Computed values

intermetallic LiNbRhGa (F-43m) | DFT (PBEsol) | m$_h$* (harmonic average over directions): 0.247 m0 | VRH shear modulus G: 82.39 GPa | Young's modulus E in the Hill approximation: 212.4 GPa | elastic stiffness c11: 229.2 GPa | elastic stiffness c12: 137.1 GPa
MgBe$_3$O$_4$ (magnesium beryllium oxide) (Cm) | DFT (r2SCAN) (remark: doubtful) | m$_h$* (harmonic average over directions): 1.718 m0
Sn2CdO2Cl2 (C2/m) | rVV10 (remark: doubtful) | m$_h$* (harmonic average over directions): 1.524 m0
MgZn$_4$Se$_2$Te$_3$ (R3m) | DFT (PBEsol) | m$_h$* (harmonic average over directions): 0.230 m0
CdSb$_2$PbO$_6$ (R3) | WC (remark: doubtful) | m$_h$* (harmonic average over directions): 4.021 m0
La$_6$IrO$_{12}$ (lanthanum iridium oxide) (R-3) | DFT (r2SCAN) (remark: doubtful) | m$_h$* (harmonic average over directions): 3.873 m0
SrCaLi$_2$HfSe$_5$ (Cm) | DFT (PBEsol) | m$_h$* (harmonic average over directions): 0.416 m0 | VRH shear modulus G: 24.52 GPa | Young's modulus E in the Hill approximation: 62.74 GPa | maximum zone-centre vibrational frequency of the computational cell: 422.4 cm⁻¹ | Sr$_2$Li$_2$HfSe$_5$–Ca$_2$Li$_2$HfSe$_5$ mixing energy (C2/m endmembers as reference): 0.248 meV atom⁻¹ | ν (Hill average): 0.279
CuHg$_2$AlSe$_4$ (copper mercury aluminum selenide) (I-4) | TASK | m$_h$* (harmonic average over directions): 0.247 m0
Cd$_3$BeS$_2$Se$_2$ (R3m) | DFT (r2SCAN) | m$_h$* (harmonic average over directions): 0.397 m0
AgAlGeSe$_3$S (P1) | hybrid DFT (HSE06) (remark: doubtful) | m$_h$* (harmonic average over directions): 1.147 m0
CaZn$_3$S$_4$ (calcium zinc sulfide) (Amm2) | DFT (PBEsol) (remark: doubtful) | m$_h$* (harmonic average over directions): 0.516 m0
Cs$_3$SeO$_4$F (P-43m) | DFT (r2SCAN) (remark: doubtful) | m$_h$* (harmonic average over directions): 2.763 m0
Sr$_2$CrO$_2$Cl$_2$ (I4/mmm) | hybrid DFT (HSE06) (remark: not the ground state) | m$_h$* (harmonic average over directions): 1.754 m0 | maximum local spin moment: 3.220 μ_B
B2NP (P3m1) | DFT (r2SCAN) | m$_h$* (harmonic average over directions): 0.313 m0
Al2SiGeTe6 (Cm) | r2SCAN+rVV10 | m$_h$* (harmonic average over directions): 0.360 m0 | maximum zone-centre vibrational frequency of the computational cell: 408.3 cm⁻¹ | AlSiTe$_3$–AlGeTe$_3$ mixing energy (C2/m endmembers as reference): 0.792 meV atom⁻¹
Al$_2$NP (Pmn2$_1$) | DFT (r2SCAN) (remark: doubtful) | m$_h$* (harmonic average over directions): 0.413 m0
HgBiOS (C2) | DFT (PBEsol) | m$_h$* (harmonic average over directions): 1.067 m0 | VRH shear modulus G: 19.96 GPa | Young's modulus E in the Hill approximation: 50.98 GPa | ν (Hill average): 0.277 | v$_L$ (polycrystal): 2.662 km/s
Rb$_2$AuBr (rubidium gold bromide) (R-3m) | DFT-LDA (remark: doubtful) | m$_h$* (harmonic average over directions): 3.353 m0
Ag4IClBr2 (I-4) | DFT-LDA | m$_h$* (harmonic average over directions): 0.479 m0
HgSnS (mercury tin sulfide) (Pmn2$_1$) | DFT (PBEsol) (remark: doubtful: the gap is so narrow that the bands may be inverted) | m$_h$* (harmonic average over directions): 0.246 m0
Cs$_2$SeF$_2$Br$_4$ (I4/mmm) | DFT-LDA (remark: doubtful) | m$_h$* (harmonic average over directions): 0.823 m0
InScAl3Sb5 (Imm2) | DFT (r2SCAN) | m$_h$* (harmonic average over directions): 0.419 m0
BiPS$_2$I$_2$ (Pm) | rVV10 (remark: doubtful) | m$_h$* (harmonic average over directions): 0.923 m0
Ra$_3$SrTe$_4$ (radium strontium telluride) (Cmmm) | DFT (r2SCAN) | m$_h$* (harmonic average over directions): 0.425 m0